First-principles data

The Cl_C-P_Si complex in 4H-SiC (space group P6_3mc) (4H, charge +1, S=1/2, C_h and Si_h sites, nearly Cs-symmetric) was studied in HSE06 hybrid DFT, where its total spin population on the C atoms equals 0.27 electrons, its total spin population on the Cl atoms equals 0.02 electrons, its total spin population on the P atoms equals 0.00 electrons and its total spin population on the Si atoms equals 0.71 electrons.